## clean (100)-oriented TiN surface, reaction Mo(CO)6 → Mo(CO)5* + CO* at a full inhibitor layer of pivalic acid (bound by tBuCOOH → C5H9O2* + ½ H2; 3.9 per nm²), less one molecule per cell,, slab cell with a surface area of 1.78 nm²
r2SCAN+rVV10 results
remark: not checked against measurements; its electronic state is in doubt
activation barrier from the adsorbed state: 2.63 eV
energy change of reaction from isolated reactants to adsorbed products: 0.21 eV

## clean (001) surface of C54-TiSi2, reaction Ru(acac)3 → C15H20O6Ru* + H* (by C-H scission; Ru(acac)3 = tris(acetylacetonato)ruthenium), slab cell with a surface area of 1.57 nm²
optB88-vdW//r2SCAN+rVV10 results
remark: r2SCAN+rVV10 missed its lab check on barriers; crowded by its periodic images; other bonds change too; the adsorbed molecule has a nearly broken bond; the slab has a lower form
activation barrier from the adsorbed state: 1.08 eV

## amorphous HfO2 with 6.7 OH per nm², reaction C2H5* + H2O → C2H6O + H* at a full inhibitor layer of iodoethane (bound by EtI → C2H5* + I*; 1.7 per nm²), 1.19 nm² cell
ωB97M-V//r2SCAN+rVV10 results
remark: r2SCAN+rVV10 missed its lab check on layers' densities and losses; one patch of a glass that a learned potential made
activation barrier from the adsorbed state: 2.08 eV
transition-state level, with the zero of energy at the separated reactants: 1.28 eV
energy change of reaction from isolated reactants to adsorbed products: -0.81 eV

## a-Al2O3 with an OH site density of 7.2 sites/nm², reaction O-H* + RuO4 → O-RuO3(OH)*, slab cell with a surface area of 1.11 nm²
r2SCAN+rVV10 results
remark: this method missed its lab check on barriers; includes a surface proton's move; one patch of a glass that a learned potential made; the slab has a lower form
activation barrier from the adsorbed state: 1.61 eV